[optB88-vdW//rev-vdW-DF2] HI(ads) → H(ads) + I(ads) on Ni/Si-terminated NiSi(111) with a preadsorbed I coverage of 6.0 nm⁻², 1.16 nm² cell (remark: the same calculation in rev-vdW-DF2 missed its lab check on clean surfaces' barriers; an adsorbed state may be short-lived): reaction barrier measured from the adsorbed reactant = 0.81 eV
[optB88-vdW//rev-vdW-DF2] the reaction Mo(NH3)P(PF3)3* → Mo(NH3)P(PF3)2* + PF3* on Mo/N-terminated β-Mo2N(001) (remark: the same calculation in rev-vdW-DF2 missed its lab check): reaction barrier measured from the adsorbed reactant = 0.91 eV
[r2SCAN+rVV10//rev-vdW-DF2] reaction cyclo[CH2CH2CH2CHCHCH]* → chd* + H* on Si-terminated hexagonal MoSi2(10-11), chd: 1,3-cyclohexadiene (remark: the same calculation in rev-vdW-DF2 missed its lab check): reaction barrier measured from the adsorbed reactant = 0.91 eV
[optB88-vdW//rev-vdW-DF2] the reaction AlCl* → Al* + Cl* on Al/Cu-terminated η2-CuAl(001) (axes b < c < a) (remark: the same calculation in rev-vdW-DF2 missed its lab check): reaction barrier measured from the adsorbed reactant = 0.29 eV, saddle-point energy with respect to the gaseous reactant = -1.62 eV
[optB88-vdW//rev-vdW-DF2] HCOOH* → CHOH* + O* on Mo(321) already carrying 2.7 × 10¹⁴ CH2CHCH2/cm², 1.11 nm² cell (remark: the same calculation in rev-vdW-DF2 missed its lab check on clean surfaces' barriers): reaction barrier measured from the adsorbed reactant = 0.16 eV, reverse activation energy relative to the separately adsorbed products = 1.19 eV, change in transition-state energy from the clean surface, with both energies relative to the gas = -0.14 eV
[rev-vdW-DF2] surface reaction Co(CH3N(CH3)CH2CHN(CH3)CH3)Cl2(ads) → CoCl2(ads) + CH3N(CH3)CH2CHN(CH3)CH3(ads) on Si-terminated CoSi2(111) (remark: this method missed its lab check; a bond is so stretched that an adsorbate may be little more than its pieces): reaction barrier measured from the adsorbed reactant = 0.18 eV
[r2SCAN+rVV10//rev-vdW-DF2] reaction (CH3)2NNH2* → N(CH3)2* + NH2* on Rh(111) precovered with 1.3 hfac per nm², 1.57 nm² cell, hfac: hexafluoroacetylacetonate (remark: the same calculation in rev-vdW-DF2 missed its lab check on clean surfaces' barriers; the slab's lower magnetic state isn't used): reaction barrier measured from the adsorbed reactant = 0.71 eV
[optB88-vdW//rev-vdW-DF2] the reaction Ni(iPr-dad)2* → Ni(CH3CH(CH3)NCHCHNC(CH3)CH3)(iPr-dad)* + H* on Al/Ni-terminated NiAl(110) precovered with 4.9 C2H5 per nm², 1.64 nm² cell, iPr-dad: 1,4-diisopropyl-1,4-diazabutadiene (remark: the same calculation in rev-vdW-DF2 missed its lab check on clean surfaces' barriers; the barrier may be too high, as the path starts above the reactants' lowest state): reaction barrier measured from the adsorbed reactant = 1.57 eV, saddle-point energy with respect to the gaseous reactant = 0.41 eV, change in transition-state energy from the clean surface, with both energies relative to the gas = 1.16 eV